Simulation summary

Q: What does B2GP-PLYP-D3(BJ)//ωB97X-D3(BJ) give for the gas-phase dissociative ionization e⁻ + Hf(NMe2)2(OMe) → Hf(NMe2)(OMe) + NMe2⁺ (rearranged) + 2 e⁻ (remark: not checked against measurements)?
A: The 0 K thermochemical threshold energy is 9.49 eV.

Q: What does DFT-r2SCAN give for phosphorus diffusing interstitially in IrO2 (P4_2/mnm) (rate-limiting transition state for 3D diffusion, P adjacent to 3 O)?
A: The lower vibrational energy ħω of P perpendicular to the migration path (host atoms fixed) is 70 meV and the higher vibrational energy ħω of P perpendicular to the migration path (host atoms fixed) is 86 meV.

Task: estimate the r²SCAN+rVV10//rev-vdW-DF2 result for the Ti(CH2)_ads → Ti_ads + CH2_ads step on the Si/Ti-terminated Ti5Si3(0001) surface (remark: the same calculation in rev-vdW-DF2 missed its lab check; run without spin, with rev-vdW-DF2's change with spin added; the program warned about an electronic state; the saddle has no imaginary mode on a rigid slab).
Answer: activation energy from the adsorbed reactant 0.06 eV

Q: What does DFT-r2SCAN give for Mg migration along the Σ5 (310)[001] symmetric tilt grain boundary in fcc Rh (remark: this method missed its lab check; may depend on the cell's width)?
A: The Em of the Mg interstitial/interstitialcy along [001] is 0.86 eV.